{"compound": "triclinic Fe7Mn6", "space_group": "P-1", "method": "r²SCAN", "bulk modulus [GPa]": 96}